According to r2SCAN+U, CuCoTeO6 in Pc, monoclinic has a sizes of spin moments (with spin-orbit coupling, Cu) of 1.03 μB.
According to r²SCAN, Y2Pd4GeSi3 in P-4m2 has a bulk modulus of 137 GPa.
At the r²SCAN level, SrNi2As2 in P4/nmm shows a states at the Fermi level of 0.65 per eV per atom.
At the r²SCAN level, Cs3Ga4Al5 in I-4m2, tetragonal shows a hole mass (in the ab plane) of 0.25 m_e and a hole mass (along c) of 1.1 m_e.